First-principles data

adsorbed SF4 on a bare monoclinic HfO2 (-111) surface (non-dissociative adsorption, θ = 0.76 nm⁻²) was studied in r2SCAN+rVV10 (remark: at best metastable, as a reacted form is lower in r2SCAN+rVV10), where its shortest F_ads–Hf_surf bond distance equals 2.16 Å and its largest Δd(S-F) on adsorption equals 0.288 Å.